- Ni4GeSi3 [P21/m], (011) surface, no spin: r2SCAN meta-GGA surface energy σ 1.8 J/m2